Computed values

We ran rVV10 on ZnSnN2 (P21/c) (remark: doubtful: it includes the strain energy of another functional's geometry) and found that its energy relative to the R3m phase is -35.82 meV/atom.
When Zr2CrWTa4C8 (No. 2) (under biaxial strain of -1.5% in the (001) plane) is calculated with DFT-PBEsol, the DOS within ~0.4 eV of EF is 0.342 states/eV per atom, the degree of spin polarisation around EF is -0.28 %, the largest atomic spin magnetic moment is 1.614 μB, the elastic strain energy is 10.31 meV/atom and the average in-plane stress (σxx + σyy)/2 (tensile > 0) is -10.23 GPa.
When MgSc3O (No. 63) is calculated with DFT-PBEsol, the formation energy is -1.25 eV per atom.
We ran DFT-r2SCAN on MnCoSn2 (No. 191) (120-degree spin ordering) and found that its net magnetization is 0.00 μB/atom.
We ran PBEsol+DMFT on iron diboride (FeB2) (No. 166) and found that its long-time d-shell moment in the paramagnet (maximum over sites) is 0.275 μB, its instantaneous d-shell moment (maximum over sites) is 1.701 μB and its m*/m_band is 1.356.
When Cr2Mn3Al (No. 123) (under biaxial strain of +0.75% in the (100) plane) is calculated with DFT-r2SCAN, the calculated band gap is 0.00 eV.
When TaTi3P4 (No. 5) is calculated with DFT-PBEsol, the DOS within ~0.2 eV of EF is 0.932 states/eV per atom.
When MoHf2Se3Te3 (P3m1) is calculated with SG4 (remark: doubtful: it includes the strain energy of another functional's geometry), the formation energy is -0.81 eV per atom.